DFT results

compound, system, functional, remark, result
Si–N bond rupture upon HF attack on the silicon nitride model compound Si(NH2)2F-NHSiH3 in aqueous media, "1 M etchant, 6 more waters treated explicitly, associative channel", LC-ωPBE-D3(BJ)/SMD//B3LYP-D4, this method missed its lab check, "G_rel of the 4th intermediate (adduct, 25 °C, separated reactants as reference) -78.5 kJ mol⁻¹; ΔG‡ of TS5 measured from the separated reactants (H-transfer step, 25 °C) -49.4 kJ mol⁻¹; relative Gibbs energy of intermediate 5 (adduct, 25 °C, separated reactants = 0) -48.1 kJ mol⁻¹; Gibbs energy of the sixth transition state relative to the separated reactants (H transfer, 25 °C) -39.3 kJ/mol; relative Gibbs energy of adduct IM6 at 25 °C (separated reactants = 0) -38.0 kJ mol⁻¹; Gibbs energy of the seventh transition state relative to the separated reactants (Si-N breaks, 25 °C) -18.3 kJ/mol"
the aqueous cleavage of the Si-O bond of SiF2-O in the ring SiF2O(SiH2O)3 (a cluster model of SiO2) by HF, "3 further explicit waters, etchant at 1 mol/L, associative path", r2SCAN-D4/SMD//B3LYP-D4, this method missed its lab check, "G_rel of the 4th intermediate (adduct, 25 °C, separated reactants as reference) 26.8 kJ mol⁻¹; G_rel of the 4th TS (Si–O bond-breaking step, 25 °C, separated reactants as reference) 36.6 kJ mol⁻¹; Gibbs free energy of the product complex relative to the separated reactants at 25 °C 22.7 kJ mol⁻¹"
rupture of the Si–N linkage upon OH⁻ attack on SiF3–NH2 (a molecular model of silicon nitride) in aqueous media, "1 M etchant, 3 more waters treated explicitly, associative channel", PBE0-D3(BJ)/SMD//B3LYP-D4, this method missed its lab check, "G_rel of the 4th intermediate (adduct, 25 °C, separated reactants as reference) -62.3 kJ mol⁻¹; relative free energy ΔG of the Si–N bond-breaking transition state TS5 at 25 °C (separated reactants taken as zero) -45.0 kJ mol⁻¹; Gibbs free energy of the product complex relative to the separated reactants at 25 °C -98.5 kJ mol⁻¹"